First-principles data

Compound  Space group  Case  Method  Remark  Result
zinc blende boron phosphide  -  Mg-for-B substitution, atoms exchanged with reservoirs of the pure elements  rev-vdW-DF2 with HSE06 band edges  not converged with the cell's size; not checked against measurements  formation energy with the Fermi level at midgap 4.10 eV; ground-state defect charge for EF − EV = Eg/2 -1 e
monoclinic ZrO2  P21/c  interstitial Ni, with the pure elements as reservoirs  rev-vdW-DF2 with HSE06 band edges  a lower state may be missing; not checked against measurements  formation energy with the Fermi level at midgap 1.69 eV; ground-state defect charge for EF − EV = Eg/2 2 e
c-boron arsenide  -  C-for-B substitution, atoms exchanged with reservoirs of the pure elements  HSE06  not checked against measurements  formation energy with the Fermi level at midgap 2.85 eV; ground-state defect charge for EF − EV = Eg/2 1 e; formation energy E_f of the defect with charge +1 for a Fermi level at the top of the valence band 1.93 eV; formation energy E_f of the defect with charge 0 for a Fermi level at the top of the valence band 3.49 eV
wurtzite AlN  P63mc  Pd on Al's site, with the pure elements as reservoirs  rev-vdW-DF2 with HSE06 band edges  not checked against measurements  formation energy with the Fermi level at midgap 7.23 eV; ground-state defect charge for EF − EV = Eg/2 -1 e
3C-silicon carbide  F-43m, cubic  interstitial Na atom, atoms exchanged with reservoirs of the pure elements  HSE06  a lower state may be missing; not checked against measurements  formation energy with the Fermi level at midgap 6.46 eV; ground-state defect charge for EF − EV = Eg/2 1 e; formation energy E_f of the defect with charge +1 for a Fermi level at the top of the valence band 5.35 eV
magnesium aluminate spinel  Fd-3m, cubic  F-for-O substitution, atoms exchanged with reservoirs of the pure elements  r²SCAN with HSE06 band edges  not checked against measurements  formation energy with the Fermi level at midgap -0.17 eV; ground-state defect charge for EF − EV = Eg/2 1 e
2H-MoS2  P63/mmc  Br on S's site, with the pure elements as reservoirs  r²SCAN+rVV10 with HSE06 band edges  not checked against measurements  formation energy with the Fermi level at midgap 1.50 eV; ground-state defect charge for EF − EV = Eg/2 1 e
cubic strontium titanate  -  Ta-for-Sr substitution, atoms exchanged with reservoirs of the pure elements  rev-vdW-DF2 with HSE06 band edges  not checked against measurements  formation energy with the Fermi level at midgap -0.34 eV; ground-state defect charge for EF − EV = Eg/2 3 e
PZT 50/50 (Pb2ZrTiO6)  R3m, rhombohedral  interstitial H atom, atoms exchanged with reservoirs of the pure elements  HSE06  a lower state may be missing; not checked against measurements  formation energy with the Fermi level at midgap -0.07 eV; ground-state defect charge for EF − EV = Eg/2 1 e; formation energy E_f of the defect with charge +1 for a Fermi level at the top of the valence band -2.04 eV; formation energy E_f of the defect with charge 0 for a Fermi level at the top of the valence band 1.22 eV; formation energy E_f of the defect with charge -1 for a Fermi level at the top of the valence band 4.51 eV
ZrSiO4  I41/amd  Ti on Zr's site, with the pure elements as reservoirs  rev-vdW-DF2 with HSE06 band edges  not checked against measurements  formation energy with the Fermi level at midgap 2.31 eV; ground-state defect charge for EF − EV = Eg/2 0.00 e
zinc-blende AlAs  F-43m  interstitial F, with the pure elements as reservoirs  HSE06  a lower state may be missing; not checked against measurements  formation energy with the Fermi level at midgap -2.68 eV; ground-state defect charge for EF − EV = Eg/2 -1 e; formation energy E_f of the defect with charge +1 for a Fermi level at the top of the valence band -2.54 eV; formation energy E_f of the defect with charge -1 for a Fermi level at the top of the valence band -1.64 eV
A-lanthanum oxide  -  Cd-for-La substitution, atoms exchanged with reservoirs of the pure elements  r²SCAN with HSE06 band edges  not checked against measurements  formation energy with the Fermi level at midgap 6.26 eV; ground-state defect charge for EF − EV = Eg/2 -1 e